DFT results

a single Cu adatom on Ru(0001) with a quarter monolayer of N by transition-state theory on r²SCAN+rVV10 (remark: not checked against measurements; the slab's magnetism may be an artefact; the added element's arrangement is assumed; the prefactor is assumed, and may be tenfold off) => Γ_hop per path in the easiest direction at 25 °C 1.2e+10 s⁻¹, Γ_hop per path in the easiest direction at 100 °C 5.4e+10 s⁻¹, Γ_hop per path in the easiest direction at 250 °C 3.1e+11 s⁻¹
a single H adatom on bare TiC(100) by transition-state theory on rev-vdW-DF2 with r²SCAN+rVV10's prefactor (remark: the same calculation in r2SCAN+rVV10 missed its lab check on barriers) => Γ_hop per path in the easiest direction at 25 °C 9.3e-05 s⁻¹, Γ_hop per path in the easiest direction at 100 °C 0.17 s⁻¹, Γ_hop per path in the easiest direction at 250 °C 800 s⁻¹, Γ_hop per path in the easiest direction at 400 °C 87000 s⁻¹
a single Sb adatom on bare ZrN(100) by transition-state theory on rev-vdW-DF2 with r²SCAN+rVV10's prefactor (remark: the same calculation in r2SCAN+rVV10 missed its lab check on barriers; the program warned about an electronic state) => Γ_hop per path in the easiest direction at 25 °C 0.00030 s⁻¹, Γ_hop per path in the easiest direction at 100 °C 0.51 s⁻¹, Γ_hop per path in the easiest direction at 250 °C 2500 s⁻¹, Γ_hop per path in the easiest direction at 400 °C 270000 s⁻¹
Rh adatom on Ag(100) by transition-state theory on PBEsol with r²SCAN+rVV10's prefactor (remark: the same calculation in r2SCAN+rVV10 missed its lab check on barriers) => Γ_hop per path in the easiest direction at 25 °C 6.2e-07 s⁻¹, Γ_hop per path in the easiest direction at 100 °C 0.0036 s⁻¹, Γ_hop per path in the easiest direction at 250 °C 69 s⁻¹, Γ_hop per path in the easiest direction at 400 °C 16000 s⁻¹
Si adatom on Al(100) by transition-state theory on RPBE with r²SCAN+rVV10's prefactor (remark: the same calculation in r2SCAN+rVV10 missed its lab check on barriers) => Γ_hop per path in the easiest direction at 25 °C 0.0085 s⁻¹, Γ_hop per path in the easiest direction at 100 °C 7.9 s⁻¹, Γ_hop per path in the easiest direction at 250 °C 19000 s⁻¹, Γ_hop per path in the easiest direction at 400 °C 1.5e+06 s⁻¹
F adatom on Pt(100) by transition-state theory on RPBE with r²SCAN+rVV10's prefactor (remark: the same calculation in r2SCAN+rVV10 missed its lab check on barriers; only a scale, as the barrier is under 3 kT) => Γ_hop per path in the easiest direction at 100 °C 5.1e+11 s⁻¹, Γ_hop per path in the easiest direction at 250 °C 1.2e+12 s⁻¹, Γ_hop per path in the easiest direction at 400 °C 2e+12 s⁻¹
a single Co adatom on Cu(100) with a quarter monolayer of S by transition-state theory on RPBE with r²SCAN+rVV10's prefactor (remark: not checked against measurements; the added element's arrangement is assumed) => Γ_hop per path in the easiest direction at 25 °C 5e-05 s⁻¹, Γ_hop per path in the easiest direction at 100 °C 0.14 s⁻¹, Γ_hop per path in the easiest direction at 250 °C 1100 s⁻¹, Γ_hop per path in the easiest direction at 400 °C 160000 s⁻¹
a single O adatom on Nb(110) by transition-state theory on r²SCAN+rVV10 (remark: this method missed its lab check on barriers) => Γ_hop per path in the easiest direction at 25 °C 920 s⁻¹, Γ_hop per path in the easiest direction at 100 °C 90000 s⁻¹, Γ_hop per path in the easiest direction at 250 °C 1.6e+07 s⁻¹, Γ_hop per path in the easiest direction at 400 °C 3e+08 s⁻¹